DFT results

* TiPtSi [P$\bar{6}$2m, No. 189]: PBEsol lowest ω$_{opt}$(Γ) (< 0 if imaginary) 72.64 cm-1
* Ru$_2$CoSi [F$\bar{4}$3m, No. 216]: HSE06 lowest ω$_{opt}$(Γ) (< 0 if imaginary) 215.6 cm-1
* NaAuS [P6$_3$/mmc, No. 194]: PBEsol lowest ω$_{opt}$(Γ) (< 0 if imaginary) 33.04 cm-1
* SrPd$_2$Pb$_2$ [P4/nmm, No. 129]: PET-MAD-S 1.6 (machine-learned potential) lowest ω$_{opt}$(Γ) (< 0 if imaginary) -35.15 cm-1
* Mo$_2$Ru$_3$Co$_3$ [Amm2, No. 38]: PET-OMat-S (machine-learned potential) lowest ω$_{opt}$(Γ) (< 0 if imaginary) 115.9 cm-1
* Pd4Ag2AlZn [P4/mmm]: PET-MAD-S 1.6 (machine-learned potential) lowest ω$_{opt}$(Γ) (< 0 if imaginary) 101.5 cm-1
* CoIr2In3 [P-3m1]: PBEsol lowest ω$_{opt}$(Γ) (< 0 if imaginary) 85.72 cm-1
* FeCo$_4$Ni [P6/mmm, No. 191]: PET-OMat-S (machine-learned potential) lowest ω$_{opt}$(Γ) (< 0 if imaginary) -47.50 cm-1
* HfTiNi [Pnma, No. 62]: HSE06 lowest ω$_{opt}$(Γ) (< 0 if imaginary) 78.29 cm-1
* carbon diselenide (CSe$_2$) [Pnma, No. 62]: PET-OMat-S+D3(BJ) (machine-learned potential) lowest ω$_{opt}$(Γ) (< 0 if imaginary) 14.72 cm-1
* Rb$_2$LiScH$_6$ [Fm$\bar{3}$m, No. 225]: PBEsol lowest ω$_{opt}$(Γ) (< 0 if imaginary) 93.10 cm-1
* AgZrPd$_2$ [P6$_3$/mmc, No. 194]: HSE06 lowest ω$_{opt}$(Γ) (< 0 if imaginary) 37.81 cm-1
* RuCuCo2Al4 [I4/mmm]: PET-OMat-S (machine-learned potential) lowest ω$_{opt}$(Γ) (< 0 if imaginary) 136.7 cm-1
* La$_2$Au$_2$Cu [C2/m, No. 12]: PET-MAD-S 1.6 (machine-learned potential) lowest ω$_{opt}$(Γ) (< 0 if imaginary) 38.05 cm-1
* YInAl2O6 [Cm]: r2SCAN lowest ω$_{opt}$(Γ) (< 0 if imaginary) -60.47 cm-1, ⟨ε$_∞$⟩ 3.698, mean long-wavelength refractive index 1.923
* VFe2Al [Fm-3m], +0.5% biaxial strain in the (001) plane: PET-OMat-S (machine-learned potential) lowest ω$_{opt}$(Γ) (< 0 if imaginary) 230.8 cm-1
* LiCd$_2$AlTe$_4$ [I$\bar{4}$2m, No. 121]: PBEsol lowest ω$_{opt}$(Γ) (< 0 if imaginary) 40.57 cm-1
* Zr$_2$RuSi$_3$ [P6$_3$/mmc, No. 194]: SevenNet-0 (machine-learned potential) lowest ω$_{opt}$(Γ) (< 0 if imaginary) 65.59 cm-1
* MoRhCo [P2$_1$/m, No. 11]: PBEsol lowest ω$_{opt}$(Γ) (< 0 if imaginary) 174.1 cm-1
* LaFI$_2$ [R3m, No. 160]: SevenNet-0+D3(BJ) (machine-learned potential) lowest ω$_{opt}$(Γ) (< 0 if imaginary) 54.64 cm-1
* Ga$_4$Al$_3$P$_3$Sb$_4$ [R3m, No. 160]: SevenNet-0 (machine-learned potential) lowest ω$_{opt}$(Γ) (< 0 if imaginary) 19.91 cm-1
* VPd$_6$In [P4/mmm, No. 123]: MACE-MPA-0 (machine-learned potential) lowest ω$_{opt}$(Γ) (< 0 if imaginary) 93.08 cm-1
* C$_7$H$_4$F$_2$Se [P2$_1$/m, No. 11], at 0.5 GPa: rVV10 lowest ω$_{opt}$(Γ) (< 0 if imaginary) 23.32 cm-1
* In$_2$Sn [Fm$\bar{3}$m, No. 225], on the lattice of In2Ge: vdW-DF-cx lowest ω$_{opt}$(Γ) (< 0 if imaginary) 113.2 cm-1
* LiAl$_2$B$_6$ [P6/mmm, No. 191]: PET-OMAD-S (machine-learned potential) lowest ω$_{opt}$(Γ) (< 0 if imaginary) 277.6 cm-1
* FePd3Ni4 [I4/mmm]: PET-OMat-S (machine-learned potential) lowest ω$_{opt}$(Γ) (< 0 if imaginary) 112.0 cm-1
* CaIn2Pb [P4/mmm]: PBEsol lowest ω$_{opt}$(Γ) (< 0 if imaginary) 59.14 cm-1
* Cs$_2$SrClI$_3$ [Immm, No. 71]: PBEsol lowest ω$_{opt}$(Γ) (< 0 if imaginary) -30.51 cm-1
* plutonium monoantimonide (PuSb) [P6$_3$/mmc, No. 194]: MACE-MPA-0 (machine-learned potential) lowest ω$_{opt}$(Γ) (< 0 if imaginary) 68.00 cm-1
* Fe$_2$PtMnNi$_4$ [P4/mmm, No. 123]: MACE-MPA-0 (machine-learned potential) lowest ω$_{opt}$(Γ) (< 0 if imaginary) 119.0 cm-1
* C$_8$H$_7$BrO$_2$ [P$\bar{1}$, No. 2]: rVV10 lowest ω$_{opt}$(Γ) (< 0 if imaginary) 41.49 cm-1
* CaLiBi [P6$_3$/mmc, No. 194]: SevenNet-0 (machine-learned potential) lowest ω$_{opt}$(Γ) (< 0 if imaginary) -136.7 cm-1